Calculated properties

| Formula | Space group | System | Theory | Remark | Base-10 logarithm of the solid solubility of nitrogen at 100 °C in atoms per matrix atom | Base-10 logarithm of the solid solubility of nitrogen at 400 °C in atoms per matrix atom | Base-10 logarithm of the solid solubility of nitrogen at 800 °C in atoms per matrix atom |
|---|---|---|---|---|---|---|---|
| hexagonal titanium diboride | P6/mmm, #191 | point defect Nᵢ, under 1 bar each of NH3 and H2, if no compound forms | PBEsol on rescaled r2SCAN geometries | not checked against measurements | -70.2 | -38.4 | -23.3 |